NiAg<sub>2</sub>O<sub>3</sub> (C2/m)
functional: r2SCAN+U
maximum local magnetic moment: 1.62 μ_B
J<sub>s</sub>: 0.00 T
magnitude of the spin polarisation of the Fermi-level density of states: 0.00 %
E(lowest non-FM order) − E(FM): -16 meV per magnetic atom

YPS (Pnma)
functional: strained cells' levels (r2SCAN, without spin-orbit coupling)
valence-band deformation potential: 3.4 eV